DFT results

| Crystal | Functional | Remark | Result |
|---|---|---|---|
| CdW on an a-ZrO2 substrate | r²SCAN | a learned potential made the glass | work function of the separated electrode 3.920 eV; rigid work of separation 0.808 J/m2 |
| crystalline W3ZrN4 on an a-HfO2 substrate, with 7 interfacial O atoms per nm² | r²SCAN | a learned potential made the glass | work function of the separated electrode 5.495 eV |
| crystalline HfNb on an a-HfO2 substrate | r²SCAN | a learned potential made the glass | work function of the separated electrode 4.143 eV; rigid work of separation 3.892 J/m2 |
| crystalline W3Tc on an a-HfO2 substrate, with 2 interfacial O atoms per nm² | r²SCAN | a learned potential made the glass | work function of the separated electrode 4.784 eV; rigid work of separation 3.564 J/m2 |
| crystalline Hf3WN4 on an a-ZrO2 substrate | r²SCAN | a learned potential made the glass | work function of the separated electrode 4.221 eV; rigid work of separation 1.395 J/m2 |
| largely disordered Ir3Tl on an a-HfSiO4 substrate | r²SCAN | a learned potential made the glass | work function of the separated electrode 4.289 eV; rigid work of separation 0.564 J/m2 |
| crystalline tantalum on an a-ZrO2 substrate | r²SCAN | a learned potential made the glass | work function of the separated electrode 4.010 eV; rigid work of separation 3.527 J/m2 |
| crystalline TaZrN2 on amorphous HfSiO4 with 7 O/nm² between them | r²SCAN | a learned potential made the glass | work function of the separated electrode 4.579 eV |
| largely disordered MgNb on amorphous HfO2 with 4.5 O/nm² between them | r²SCAN | a learned potential made the glass | work function of the separated electrode 3.699 eV |
| crystalline Nb3ScN4 on amorphous ZrO2 with 2 O/nm² between them | r²SCAN | a learned potential made the glass | work function of the separated electrode 4.703 eV; rigid work of separation 3.830 J/m2 |
| crystalline molybdenum on an a-HfO2 substrate, with 7 interfacial O atoms per nm² | r²SCAN | a learned potential made the glass | work function of the separated electrode 5.478 eV; rigid work of separation 2.060 J/m2 |
| crystalline CrTi on an a-ZrO2 substrate | r²SCAN | a learned potential made the glass | work function of the separated electrode 4.135 eV; rigid work of separation 4.277 J/m2 |
| Ag3Co on an a-HfO2 substrate | r²SCAN | a learned potential made the glass | work function of the separated electrode 4.194 eV; rigid work of separation 0.627 J/m2 |
| Mo3Ir on an a-Al2O3 substrate | r²SCAN | a learned potential made the glass | work function of the separated electrode 4.070 eV; rigid work of separation 2.336 J/m2 |
| Nb3Ni on an a-HfO2 substrate | r²SCAN | a learned potential made the glass | work function of the separated electrode 3.928 eV; rigid work of separation 2.905 J/m2 |
| crystalline AuNb on amorphous Al2O3 with 2 O/nm² between them | r²SCAN | a learned potential made the glass | work function of the separated electrode 4.752 eV; rigid work of separation 2.624 J/m2 |
| crystalline Mo3Rh on an a-HfO2 substrate | r²SCAN | a learned potential made the glass | work function of the separated electrode 3.956 eV; rigid work of separation 2.698 J/m2 |
| crystalline AlHf on an a-HfSiO4 substrate, with 4.5 interfacial O atoms per nm² | r²SCAN | a learned potential made the glass | work function of the separated electrode 3.901 eV; rigid work of separation 2.037 J/m2 |
| crystalline V3MoN4 on an a-HfO2 substrate, with 2 interfacial O atoms per nm² | r²SCAN | a learned potential made the glass | work function of the separated electrode 4.897 eV; rigid work of separation 3.028 J/m2 |
| crystalline TaZr on an a-ZrO2 substrate, with 2 interfacial O atoms per nm² | r²SCAN | a learned potential made the glass | work function of the separated electrode 3.547 eV; rigid work of separation 3.956 J/m2 |
| largely disordered Be3Mg on an a-Al2O3 substrate, with 7 interfacial O atoms per nm² | r²SCAN | a learned potential made the glass | work function of the separated electrode 3.490 eV |
| MnW on an a-HfO2 substrate | r²SCAN | a learned potential made the glass | work function of the separated electrode 4.312 eV; rigid work of separation 2.930 J/m2 |
| AlMg on an a-HfO2 substrate | r²SCAN | a learned potential made the glass | work function of the separated electrode 3.618 eV; rigid work of separation 2.122 J/m2 |
| crystalline Mo3ZrN4 on an a-ZrO2 substrate, with 7 interfacial O atoms per nm² | r²SCAN | a learned potential made the glass | work function of the separated electrode 4.642 eV |